Crystal, System, Method, Remark, Number of s electrons gained within the atom's sphere on introducing the defect
a-InGaZnO4 at a low density of 5.24 g/cm³, "In atom (with a share of the trapped electrons; neighbours O at 2.12, 2.15 and 2.23 Å; nearest metal Ga at 2.72 Å; 3.9 Å from the defect) at an O vacancy holding one H (charge -1; as H on metal; the missing O was bonded to 2 In and 1 Ga; nearest metals Ga at 1.8 Å, In at 2.2 Å, In at 2.5 Å, Ga at 3.2 Å and In at 3.5 Å)", r²SCAN, "a learned potential made the glass; metals trap two of the electrons, and in HSE06 such forms are almost never as stable as charge +1; includes a lasting rearrangement of the glass", 0.14